Calculated properties

Task: estimate the RPBE+D4 result for the coincidence interface of Mo(110) with two sheets of graphene (supercell with 16:22 surface unit cells, rotation angle 6.2°, in-plane strains in graphene of -0.1% and -2.6%) (remark: the same calculation in r2SCAN missed its lab check; an idealized interface; a lower structure may exist; its dispersion energy is unsure).
Answer: work of adhesion 1.18 J/m²

Q: What does RPBE give for the bcc Nb(110) / fcc Cu(111) junction (listed from the bottom up, matched at 10:14 surface cells, strained by up to 1.6%, each crystal's close-packed rows turned from the last one's by 9°) (remark: the same calculation in r2SCAN missed its lab check; an idealized interface)?
A: The work of adhesion (between the lower Nb and the upper Cu) is 2.60 J/m².

Task: estimate the PBEsol result for the hcp Ru(0001) / δ-Ni2Si(010) junction (layers listed bottom to top, 11:2 commensurate supercell, up to 1.8% strain, close-packed directions misaligned by 1° between successive crystals) (remark: the same calculation in r2SCAN missed its lab check; an idealized interface).
Answer: work of adhesion (between the lower Ru and the upper Ni2Si) 4.57 J/m²

Task: estimate the RPBE+D4 result for Ir(111) under a methylated silica monolayer that faces it with 4 hydroxyl groups per Si8O12 cell (representing a low-k dielectric) (remark: not checked against measurements; an idealized interface; its dispersion energy is unsure).
Answer: work of adhesion 0.406 J/m²

Q: What does RPA give for Cu(111) under a methylated silica monolayer that faces it with 4 hydroxyl groups per Si8O12 cell (representing a low-k dielectric) (remark: not checked against measurements; an idealized interface; sensitive to the k-points)?
A: The work of adhesion is 0.144 J/m².

Q: What does RPBE give for the fcc Rh(111)/bcc Mo(110)/fcc Rh(111) sandwich with 4 atomic layers of Mo (stack listed bottom to top, 6:5:6 surface unit cells, maximum strain 3%, twist between close-packed rows of successive crystals 19° then 19°, leads twinned) (remark: the same calculation in r2SCAN missed its lab check; an idealized interface; a lower structure may exist)?
A: The work of adhesion (between the Mo and the upper Rh) is 4.10 J/m².

Task: estimate the r2SCAN result for the bcc Ta(110) / L12 Al3Sc(111) junction (layers listed bottom to top, 23:6 commensurate supercell, up to 1.9% strain, close-packed directions misaligned by 9° between successive crystals) (remark: this method missed its lab check; an idealized interface).
Answer: work of adhesion (between the lower Ta and the upper Al3Sc) 3.23 J/m²

Task: estimate the RPBE result for the fcc Cu(111) / 4 atomic planes of fcc Rh(111) / fcc Cu(111) junction (aligned leads, parallel close-packed directions, layers given bottom to top and strained no more than 3.9%) (remark: the same calculation in r2SCAN missed its lab check; an idealized interface).
Answer: work of adhesion (between the Rh and the upper Cu) 2.79 J/m²

Q: What does PBEsol give for the coherent interface of W(001) with TiN(001) (matched at 1:1 surface cells, rotated by 0°, TiN strained by 5.9% and 5.9%) (remark: the same calculation in r2SCAN missed its lab check; an idealized interface; the partner is strained, as a thick film wouldn't be; a lower structure may exist)?
A: The work of adhesion is 5.67 J/m².

Task: estimate the r2SCAN result for the bcc W(110) / 1 atomic plane of bcc Ta(110) / bcc W(110) junction (layers bottom-up, max. strain 2.7%, close-packed directions parallel) (remark: this method missed its lab check; an idealized interface).
Answer: work of adhesion (between the Ta and the upper W) 6.58 J/m²

Q: What does r2SCAN give for the junction of (110)-oriented bcc molybdenum with (001)-oriented B20-phase RhSi (layers listed bottom to top, 6:2 commensurate supercell, up to 2.5% strain, close-packed directions misaligned by 13° between successive crystals) (remark: this method missed its lab check; an idealized interface)?
A: The work of adhesion (between the lower Mo and the upper RhSi) is 3.52 J/m².

Q: What does PBEsol give for the fcc Cu(111) / Ir2Si-terminated MnP-type IrSi(101) junction (listed from the bottom up, matched at 10:2 surface cells, strained by up to 2.2%, each crystal's close-packed rows turned from the last one's by 7°) (remark: the same calculation in r2SCAN missed its lab check; an idealized interface)?
A: The work of adhesion (between the lower Cu and the upper IrSi) is 3.12 J/m².

Task: estimate the RPBE result for the interface between hcp Os(0001) and fcc Rh(111) (layers bottom-up, max. strain 0.9%, close-packed directions parallel) (remark: the same calculation in r2SCAN missed its lab check; an idealized interface).
Answer: work of adhesion (between the lower Os and the upper Rh) 4.63 J/m²

Task: estimate the r2SCAN result for the Ir/TiN/Ir sandwich with fcc (111) metal and a 4-plane B1 TiN(001) interlayer (bottom/middle/top, surface cell ratio 16:11:16, ε_max = 2.4%, in-plane rotation of close-packed rows between adjacent crystals 4° (lower interface), 4° (upper interface), leads co-oriented) (remark: this method missed its lab check; an idealized interface; a lower structure may exist).
Answer: work of adhesion (between the TiN and the upper Ir) 2.07 J/m²

Task: estimate the r2SCAN result for the C54 TiSi2(001) / 7 atomic planes of N-terminated rock-salt TiN(111) / bcc Mo(110) junction (in bottom-up order, commensurate supercell of 7:18:20 surface cells, at most 3.1% strain, close-packed directions of adjacent crystals misoriented by 15° then 0°, a shortest and c longest) (remark: this method missed its lab check; an idealized interface; it has moments that may be an artifact; a lower structure may exist).
Answer: work of adhesion (between the lower TiSi2 and the TiN) 2.96 J/m² and work of adhesion (between the TiN and the upper Mo) 4.65 J/m²

Q: What does RPBE+D4 give for Ru(0001) under a methylated silica monolayer that faces it with 4 hydroxyl groups per Si8O12 cell (representing a low-k dielectric) (remark: not checked against measurements; an idealized interface; its dispersion energy is unsure)?
A: The work of adhesion is 0.374 J/m².

Task: estimate the r2SCAN result for the hcp Ru(0001) / P63/mmc Al3Ir(11-20) junction (layers listed bottom to top, 17:2 commensurate supercell, up to 2.5% strain, close-packed directions misaligned by 9° between successive crystals) (remark: this method missed its lab check; an idealized interface).
Answer: work of adhesion (between the lower Ru and the upper Al3Ir) 4.09 J/m²

Q: What does PBEsol give for the bcc Mo(110) / 7 atomic planes of hcp Ru(0001) / bcc Mo(110) junction (listed from the bottom up, matched at 14:15:14 surface cells, strained by up to 1.8%, each crystal's close-packed rows turned from the last one's by 11° then 11°) (remark: the same calculation in r2SCAN missed its lab check; an idealized interface)?
A: The work of adhesion (between the Ru and the upper Mo) is 5.24 J/m².

Q: What does PBEsol give for the MnP-type NiSi(010)–rock-salt TiN(111)–MnP-type NiSi(010) trilayer with 7 atomic planes of Ti-terminated TiN (bottom-up layer order, 4:15:4 surface meshes in the common cell, largest strain 3.7%, in-plane misorientation of close-packed rows 5° between layers 1 and 2 and 5° between layers 2 and 3) (remark: the same calculation in r2SCAN missed its lab check; an idealized interface)?
A: The work of adhesion (between the TiN and the upper NiSi) is 4.42 J/m².

Q: What does RPBE give for the bcc Mo(110) / Ca-terminated CrB-type CaSi(010) junction (listed from the bottom up, matched at 15:6 surface cells, strained by up to 0.5%, each crystal's close-packed rows turned from the last one's by 19°) (remark: the same calculation in r2SCAN missed its lab check; an idealized interface; a lower structure may exist)?
A: The work of adhesion (between the lower Mo and the upper CaSi) is 1.26 J/m².

Task: estimate the r2SCAN result for the hcp Ru(0001) / 4 atomic planes of fcc Ir(111) / hcp Ru(0001) junction (layers bottom-up, max. strain 0.4%, close-packed directions parallel) (remark: this method missed its lab check; an idealized interface).
Answer: work of adhesion (between the Ir and the upper Ru) 5.49 J/m²

Task: estimate the PBEsol result for fcc Rh(001) capped by fcc Ir(001) (layers bottom-up, max. strain 0.6%, close-packed directions parallel) (remark: the same calculation in r2SCAN missed its lab check; an idealized interface).
Answer: work of adhesion (between the lower Rh and the upper Ir) 6.26 J/m²

Q: What does PBEsol give for the fcc Cu(111) / Si-terminated fluorite CoSi2(111) junction (layers bottom-up, 9:4 surface cells, max. strain 0.5%, close-packed directions parallel) (remark: the same calculation in r2SCAN missed its lab check; an idealized interface)?
A: The work of adhesion (between the lower Cu and the upper CoSi2) is 2.80 J/m².

Q: What does PBEsol give for the hcp Ru(0001) / Y-terminated C15 Al2Y(111) junction (layers bottom-up, 4:1 surface cells, max. strain 1.3%, close-packed directions parallel) (remark: the same calculation in r2SCAN missed its lab check; an idealized interface)?
A: The work of adhesion (between the lower Ru and the upper Al2Y) is 4.17 J/m².

Q: What does PBEsol give for the fcc Al(111)/CsCl-type RhAl(110) interface (layers bottom-up, 13:7 surface cells, max. strain 1.3%, close-packed directions parallel) (remark: the same calculation in r2SCAN missed its lab check; an idealized interface)?
A: The work of adhesion (between the lower Al and the upper RhAl) is 2.86 J/m².

Task: estimate the RPBE result for the junction of 4 hcp Ti(0001) monolayers sandwiched between bcc Mo(110) electrodes (bottom-up layer order, 15:14:15 surface-cell ratio, up to 0.9% applied strain, close-packed rows parallel) (remark: the same calculation in r2SCAN missed its lab check; an idealized interface).
Answer: work of adhesion (between the Ti and the upper Mo) 4.25 J/m²

Q: What does r2SCAN give for the bcc W(110) / Si-terminated fluorite NiSi2(111) junction (layers listed bottom to top, 15:8 commensurate supercell, up to 2% strain, close-packed directions misaligned by 5° between successive crystals) (remark: this method missed its lab check; an idealized interface)?
A: The work of adhesion (between the lower W and the upper NiSi2) is 3.24 J/m².

Task: estimate the r2SCAN result for the fcc Cu(111) / fcc Al(111) junction (listed from the bottom up, matched at 9:7 surface cells, strained by up to 0.7%, each crystal's close-packed rows turned from the last one's by 19°) (remark: this method missed its lab check; an idealized interface).
Answer: work of adhesion (between the lower Cu and the upper Al) 2.55 J/m²

Task: estimate the RPBE result for the bcc W(110) / L10 TiAl(101) junction (layers bottom-up, 12:6 surface cells, max. strain 2.4%, close-packed directions parallel) (remark: the same calculation in r2SCAN missed its lab check; an idealized interface).
Answer: work of adhesion (between the lower W and the upper TiAl) 4.08 J/m²

Q: What does r2SCAN give for the fcc Ir(111) / Al-terminated θ-CuAl2(110) junction (layers bottom-up, 3:1 surface cells, max. strain 2%, close-packed directions parallel) (remark: this method missed its lab check; an idealized interface)?
A: The work of adhesion (between the lower Ir and the upper CuAl2) is 3.69 J/m².

Q: What does r2SCAN give for the hcp Ru(0001) / B20 PdAl(001) junction (layers listed bottom to top, 15:4 commensurate supercell, up to 1% strain, close-packed directions misaligned by 7° between successive crystals) (remark: this method missed its lab check; an idealized interface)?
A: The work of adhesion (between the lower Ru and the upper PdAl) is 2.98 J/m².

Task: estimate the RPBE result for the bcc W(110) / Si-terminated fluorite CoSi2(111) junction (layers listed bottom to top, 12:7 commensurate supercell, up to 1.4% strain, close-packed directions misaligned by 24° between successive crystals) (remark: the same calculation in r2SCAN missed its lab check; an idealized interface).
Answer: work of adhesion (between the lower W and the upper CoSi2) 3.30 J/m²